Calculated properties

| Crystal | Case | Method | Remark | Result |
|---|---|---|---|---|
| α-cristobalite SiO2(101) with a single-silanol density of 4.9 nm⁻² | band of the scissor of OH2 bonded to Mg (one mode per cell) at the reacting site before the step Mg-O-H* + Hf(NMe2)4 → Mg-O-Hf(NMe2)3* + HNMe2 (earlier: MgCp2 binds at O-H and loses Cp as CpH, then H2O replaces the grafted group's Cp with OH, releasing CpH), 1.6 nm² per periodic cell | rev-vdW-DF2 | not checked against measurements; other bonds also changed, which the equation doesn't show | infrared intensity (per cell, field normal to the surface) 13 km/mol |
| pristine Rh(111) slab | band of the Rh-C stretch of C bonded to Ni, O and Rh (mixed with the skeletal bend at Ni bonded to three C and three Rh; one mode per cell) at the reacting site after the step Ni(CO)4 → Ni(CO)3* + CO*, 1.0 nm² per periodic cell | DFT (PBEsol) | not checked against measurements; the product may have lower forms | infrared intensity (per cell, field normal to the surface) 1.7 km/mol |
| pristine Mo(110) slab | band of the bend of CH bonded to two C and N (the higher in wavenumber of 2 such; 2 modes per cell) at the reacting site after the step SiH3(NiPr2) → SiH3* + NiPr2*, 1.1 nm² per periodic cell | rev-vdW-DF2 | not checked against measurements; the product may have lower forms | infrared intensity (per cell, field normal to the surface) 7.3 km/mol |
| a-InGaZnO4 with 6.9 surface OH sites per nm² | band of the O-H stretch of hydrogen-bonded OH bonded to Si (one mode per cell) at the reacting site after the step O-SiH3* + H2O → O-SiH2(OH)* + H2 (earlier: SiH3(NiPr2) binds at O-H and loses NiPr2 as HNiPr2), 1.2 nm² per periodic cell | rev-vdW-DF2 | not checked against measurements; one small patch, and a learned potential made the glass; the product may have lower forms | infrared intensity (per cell, field normal to the surface) 25 km/mol |
| AlN(10-10) surface with each top-layer Al capped by one NH2 and each top-layer N by one H | band of the symmetric N-H stretch of NH2 bonded to Hf (2 modes per cell) at the reacting site after the step N-H* + N-Hf(NH2)3* → (N)2Hf(NH2)2* + NH3 (earlier: HfCl4 binds at N-H and loses Cl as HCl, then NH3 replaces the grafted group's Cl with NH2, releasing HCl (three times)), 0.9 nm² per periodic cell | DFT (PBEsol) | not checked against measurements; the product may have lower forms; rough, from few k-points | infrared intensity (per cell, summed over both in-plane directions) 82 km/mol |
| bare Ru(0001) | band of the skeletal bend at C bonded to Ni, O and Ru (mixed with the skeletal bend at Ni bonded to three C and three Ru; the lower in wavenumber of 2 such; one mode per cell) at the reacting site after the step Ni(CO)4 → Ni(CO)3* + CO*, 1.0 nm² cell | r2SCAN+rVV10 | not checked against measurements; the product may have lower forms | infrared intensity (per cell, field normal to the surface) 0.0 km/mol |
| Si(100)-(2×1), with one NH2 and one H on each dimer, and every NH2 on the same side of the row | band of the symmetric N-H stretch of NH2 bonded to Si (2 modes per cell) at the reacting site before the step N-H* + Hf(NEtMe)4 → N-Hf(NEtMe)3* + HNEtMe, 1.2 nm² cell | r2SCAN+rVV10 | not checked against measurements | infrared intensity (per cell, field normal to the surface) 6.9 km/mol |
| bare Ir(111) | band of the rock of CH3 bonded to C (mixed with the twist of CH2 bonded to C and Ir; the 3rd highest in wavenumber of 3 such; one mode per cell) at the reacting site after the step ZnEt* → Zn* + Et* (earlier: ZnEt2 dissociates at its bond to Et), 1.0 nm² cell | rev-vdW-DF2 | not checked against measurements; the product may have lower forms | infrared intensity (per cell, field normal to the surface) 0.0 km/mol |
| zinc-blende ZnS(110) with 1 ML of H2S (one per surface Zn), one-third dissociated into SH and H | band of the S-H stretch of weakly hydrogen-bonded SH bonded to three Zn (one mode per cell) at the reacting site before the step S-H* + HfCl4 → S-HfCl3* + HCl, 1.2 nm² per periodic cell | rev-vdW-DF2 | not checked against measurements | infrared intensity (per cell, field normal to the surface) 4.1 km/mol |
| bare monoclinic HfO2 (-111) slab | band of the C-H stretch of CH3 bonded to N (the lower in wavenumber of 2 such; one mode per cell) at the reacting site after the step SiMe2(NMe2)2 → SiMe2(NMe2)* + NMe2*, 1.3 nm² per periodic cell | rev-vdW-DF2 | not checked against measurements; the product may have lower forms | infrared intensity (per cell, field normal to the surface) 3.4 km/mol |
| β-Si3N4(0001) (NH2: 6.0 nm⁻², NH: 6.0 nm⁻²) | band of the antisymmetric N-H stretch of weakly hydrogen-bonded NH2 bonded to Hf and Si (the lower in wavenumber of 2 such; one mode per cell) at the reacting site before the step N-HfCl(NH2)2* + NH3 → N-Hf(NH2)3* + HCl (earlier: HfCl4 binds at N-H and loses Cl as HCl, then NH3 replaces the grafted group's Cl with NH2, releasing HCl (twice)), 1.5 nm² per periodic cell | DFT (PBEsol) | not checked against measurements | infrared intensity (per cell, field normal to the surface) 19 km/mol |
| 2×1-reconstructed (100) face of germanium with each row consisting of identically oriented SH–Ge–Ge–H dimers | band of the Ge-S stretch of SH bonded to Ge (4 modes per cell), 1.3 nm² per periodic cell | DFT (PBEsol) | not checked against measurements; rough, from few k-points | infrared intensity (per cell, summed over both in-plane directions) 83 km/mol |
| bare InP(110) | band of the rock of CH3 bonded to N (the higher in wavenumber of 2 such; one mode per cell) at the reacting site after the step SiMe3(NMe2) → SiMe3* + NMe2*, 1.5 nm² per periodic cell | r2SCAN+rVV10 | not checked against measurements; the product may have lower forms | infrared intensity (per cell, field normal to the surface) 0.1 km/mol |
| hydroxylated α-Al2O3(0001), with 15.3 bridging OH per nm² | band of the antisymmetric Mo-F stretch of F bonded to Mo (3 modes per cell) at the reacting site before the step O-MoF5* + H2O → O-MoF4(OH)* + HF (earlier: MoF6 binds at O-H and loses F as HF), 1.4 nm² cell | DFT (PBEsol) | not checked against measurements; less sure, as it couples to atoms that were held; rough, from few k-points | infrared intensity (per cell, summed over both in-plane directions) 530 km/mol |
| H-saturated Si0.5Ge0.5(100)-(2×1) with one H per dimerized surface atom | band of the antisymmetric Hf-N stretch of N bonded to two C and Hf (mixed with the rock of CH3 bonded to C; one mode per cell) at the reacting site after the step Si-H* + Hf(NEtMe)4 → Si-Hf(NEtMe)3* + HNEtMe, 1.2 nm² per periodic cell | r2SCAN+rVV10 | not checked against measurements; one random arrangement of the alloy; the product may have lower forms | infrared intensity (per cell, field normal to the surface) 0.1 km/mol |
| GaN(10-10) surface with each top-layer Ga capped by one NH2 and each top-layer N by one H | band of the Hf-Cl stretch of Cl bonded to Hf (one mode per cell) at the reacting site after the step N-H* + HfCl4 → N-HfCl3* + HCl, 1.0 nm² per periodic cell | DFT (PBEsol) | not checked against measurements; the product may have lower forms; rough, from few k-points | infrared intensity (per cell, summed over both in-plane directions) 12 km/mol |
| hydroxylated bixbyite Y2O3(111), with 3.1 bridging OH per nm² | band of the antisymmetric Si-C stretch of CH3 bonded to Si (mixed with the rock of CH3 bonded to Si; 2 modes per cell) at the reacting site after the step O-H* + SiMe3(NMe2) → O-SiMe3* + HNMe2, 1.9 nm² cell | DFT (PBEsol) | not checked against measurements; the product may have lower forms; rough, from few k-points | infrared intensity (per cell, summed over both in-plane directions) 3.0 km/mol |